When tetragonal TlAcF4 in I41/amd is calculated with DFT (r2SCAN), the ΔEf is -3.62 eV atom⁻¹.